First-principles data

1. tantalum niobium carbide Ta2NbC3 (space group P-3m1), neutral C self-interstitial (C_i), pure-element reservoirs, 24-atom supercell: optB88-vdW (remark: doubtful: it includes the strain energy of another functional's geometry) defect formation enthalpy ΔH_f 5.47 eV